Computed values

cubic Mn<sub>3</sub>Fe [Pm-3m]
functional: DFT-PBE
remark: doubtful
electronic density of states near the Fermi level (within about 0.2 eV): 1.560 states/eV per atom
average Fermi velocity: 2.957 10⁵ m/s
Hill-averaged shear modulus G<sub>H</sub>: 145.9 GPa
Young's modulus E in the Hill approximation: 373.8 GPa
C11: 408.1 GPa
C12: 222.0 GPa

monoclinic ordered Sn<sub>0.5</sub>Ge<sub>0.4</sub>Si<sub>0.1</sub> [Cm], [010] axis strained by +3%, remaining dimensions unchanged
functional: revTPSS
electronic density of states near the Fermi level (within about 0.2 eV): 0.082 states/eV per atom
strain energy per atom: 7.095 meV atom⁻¹
σ<sub>uniaxial</sub> (tensile > 0): 2.605 GPa